VCrNi8 intermetallic in P4/m
functional: OFR2
average volume per atom: 10.5 Å³ per atom

AlGe2Sb in I-42d
functional: DFT-HSE06
calculated direct gap E_g,dir: 0.931 eV
hole effective mass (harmonic mean over directions): 0.104 m₀

Cd4LaY intermetallic in F-43m
functional: PET-MAD-S 1.6 (machine-learned potential)
Voigt–Reuss–Hill shear modulus: 41.68 GPa
Young's modulus (Voigt–Reuss–Hill average): 101.0 GPa
c11: 117.4 GPa
c12: 28.67 GPa
c44: 39.98 GPa
Poisson's ratio (Voigt–Reuss–Hill average): 0.211

ZnPbSb2 (zinc lead antimonide) in I-42d
functional: HISS
calculated VBM–CBM gap: 0.00 eV

Sb2BiPTe2Se4 in Cm
functional: HSE06+D3(BJ)
effective mass of electrons: 0.25 m₀

ZnSnO3 in Amm2
functional: TASK
effective mass of electrons: 0.32 m₀

WMoO6 (tungsten molybdenum oxide) in R3m, at 6 gigapascals
functional: DFT-HSE06
remark: without LO-TO splitting
highest Γ-point phonon frequency: 1129 cm⁻¹

AgCuAl2O4 (silver copper aluminum oxide) in P-6m2
functional: DFT-r2SCAN
remark: without LO-TO splitting
highest Γ-point phonon frequency: 836 cm⁻¹